Simulation summary

r2SCAN+U predicts that KMoO₂ (R3̄m) has a bulk elastic modulus of 108 GPa. r2SCAN+rVV10 predicts that PtZr2Se6 (P-31m) has a bulk elastic modulus of 30 GPa.